Simulation summary

- Al₂SiO₅ (space group C2/c, No. 15): rigid-ion Morse (force field) energy per atom referenced to the P1̄ structure 89.23 meV/atom